Sr2Mg2Zn (space group C2/c, #15) / DFT (r2SCAN) / states at the Fermi level: 0.70 per eV per atom
CaMnPtGe2 (space group I-4m2) / DFT (r2SCAN) / states at the Fermi level: 0.31 per eV per atom
Y2PdGe3 (space group Fmmm, #69) / DFT (r2SCAN) / states at the Fermi level: 0.44 per eV per atom
Sr2ZnGa7 (space group P-4m2) / DFT (r2SCAN) / states at the Fermi level: 0.26 per eV per atom
CaPd2Ga5 (space group Immm, #71) / DFT (r2SCAN) / states at the Fermi level: 0.26 per eV per atom
MnNi3 (space group Pmmn, #59) / DFT (r2SCAN) / states at the Fermi level: 0.74 per eV per atom
PaPu2F12 (space group C2/m, #12) / r²SCAN+U / states at the Fermi level: 0.61 per eV per atom
Sr6Au5 (space group Immm, #71) / DFT (r2SCAN) / states at the Fermi level: 0.72 per eV per atom
Y6Co2Sb (space group Immm, #71) / DFT (r2SCAN) / states at the Fermi level: 0.55 per eV per atom
Cs3PbNp3S8 (space group R-3m, #166) / r²SCAN+rVV10 / states at the Fermi level: 0.30 per eV per atom
Ca5Ag2Al (space group I4/mcm) / DFT (r2SCAN) / states at the Fermi level: 0.58 per eV per atom
Li2CdGe (space group Fm-3m, #225) / DFT (r2SCAN) / states at the Fermi level: 0.32 per eV per atom